DFT results

| crystal | case | theory | remark | core-level C 1s binding-energy shift (relative to C bonded to 3 H and Si in gaseous SiMe3(NEt2)) [eV] |
|---|---|---|---|---|
| hydroxylated α-cristobalite SiO₂(101) (single silanols, 4.9 OH/nm²) | C atom (in C6H16NSi; bonded to 3 H and Si; one of 2 alike) of the adsorbed product of the step O-H* + SiMe3(NEt2) → O-SiMe2(NEt2)* + CH4, θ = 0.61 nm⁻² | HSE06 ΔSCF on r2SCAN+rVV10 geometries | not checked against measurements; the product may have lower forms | 0.44 |